First-principles data

[DFT (LDA)] Y6AlGaC2 (Fm-3m), 1 + 1 superlattice: E_f = -0.5 eV atom⁻¹